Formula & Symmetry & System & Functional & Remark & Highest optical phonon frequency at Γ [cm⁻¹] \\
\hline
TiNi$_2$In & P4/mmm & - & PBEsol & without LO-TO splitting & 286 \\
KTlBr2 & R-3m & - & SevenNet-0 (machine-learned potential) & without LO-TO splitting & 99 \\
HgCdSTe & R3m & - & PBEsol & without LO-TO splitting & 269 \\
Mg$_2$NbO$_3$ & P$\bar{3}$m1 & - & PET-OMat-S (machine-learned potential) & without LO-TO splitting & 660 \\
CB4Cl6O & R3m & at 0.5 GPa & HSE06+D3 & without LO-TO splitting & 2255 \\
Zr3NO & R-3 & - & MACE-MPA-0 (machine-learned potential) & without LO-TO splitting & 495 \\
VB$_4$ & Immm & - & PBEsol & without LO-TO splitting & 887 \\
CoNiAg$_6$ & Cmmm & - & PET-OMat-S (machine-learned potential) & without LO-TO splitting & 214 \\